Computed values

Compound  Space group  System  Theory  Remark  Result
YSc2In3Te6  C2/m  -  DFT (r2SCAN)  -  density 5.588 g cm⁻³; mean nearest-neighbour (NN) spacing 3.068 Å; unit cell dimension a 7.444 Å; b 12.88 Å; c lattice constant 8.367 Å; interaxial angle β in the conventional cell 107.2 deg
chalcopyrite silver gallium sulfide  I-42d, no. 122  [110] axis strained uniaxially by +1.2%  DFT (r2SCAN)  -  elastic strain energy 0.605 meV atom⁻¹; uniaxial stress (tension positive) 0.749 GPa
Ba2CdIn  Immm, no. 71  -  hybrid DFT (HSE06)  -  mean density of states in a window of roughly ±0.4 eV centred on EF 0.629 states/eV per atom
RhCu2In  P4/mmm, no. 123  [001] axis strained uniaxially by -1.2%  DFT (PBEsol)  -  lowest ω_opt(Γ) (< 0 if imaginary) 128.8 1/cm
ZrSn2S4Se2  Cm, no. 8  ε_biax = -0.75% in the (010) plane  HSE06+D3(BJ)  without LO-TO splitting  highest-frequency Γ mode without LO–TO splitting 346 1/cm
AlBN2  R3m, no. 160  [0001] axis strained uniaxially by -0.8%  DFT (r2SCAN)  -  average volume per atom 8.2 Å³/atom
Nb4CN  C2/m, no. 12  -  DFT (r2SCAN)  -  calculated bandgap energy 0.00 eV
Sc2ZnIn  P4/mmm  -  rMS-RPBEl  -  average volume per atom 20.8 Å³/atom
Li5NI2  Immm  -  PET-OMAD-S (machine-learned potential)  -  Hill shear modulus 13.69 GPa; VRH-averaged elastic modulus E 34.63 GPa; Poisson's ratio from the Hill-averaged bulk and shear moduli 0.265; longitudinal wave velocity of the polycrystalline aggregate 3.665 km s⁻¹; transverse elastic wave velocity in the polycrystal 2.073 km s⁻¹; θD from elastic constants 254.1 K
YRuGa5  P4/mmm, no. 123  -  hybrid DFT (HSE06)  -  C33 169.4 GPa; C44 63.67 GPa; Poisson's ratio from the Hill-averaged bulk and shear moduli 0.255; longitudinal wave velocity of the polycrystalline aggregate 4.911 km s⁻¹; transverse elastic wave velocity in the polycrystal 2.818 km s⁻¹; θD from elastic constants 355.1 K
Pb2ZnSeS2  C2/c, no. 15  at the lattice parameters of Pb2SnSeS2  hybrid DFT (HSE06)  -  calculated bandgap energy 0.96 eV
Ca3GeO5  P-43m, no. 215  -  r2SCAN+D3(BJ)-ATM  -  lowest ω_opt(Γ) (< 0 if imaginary) 150.4 1/cm; mean clamped-ion dielectric constant 3.308; directionally averaged long-wavelength refractive index 1.819; birefringence n∥ − n⊥ relative to the optic axis 0.000
half-Heusler NbIrSn  -  -  WC  doubtful  hole effective mass mh* harmonically averaged over directions 0.383 m_0
Zr2PtNiGe2  P-4m2, no. 115  at the lattice parameters of Ti2PtNiGe2  N12-SX  -  calculated bandgap energy 0.68 eV
zircon-type gadolinium arsenate  -  applied [110]–[001] shear of +1.12%  DFT (PBEsol)  -  maximum atom-resolved spin moment 6.881 μB; elastic strain energy 0.289 meV atom⁻¹; shear stress τ 0.614 GPa
ordered Hf0.5Ti0.5O2  I41md, no. 109  [001] axis strained uniaxially by +3.6%  DFT (PBEsol)  -  elastic strain energy 16.54 meV atom⁻¹; uniaxial stress (tension positive) 12.62 GPa